Calculated properties

formula  symmetry  case  method  volume [Å^3/atom]
Mo2CrMn3  R-3m  +0.5% biaxial strain in the (0001) plane  MS-PBEl  12.3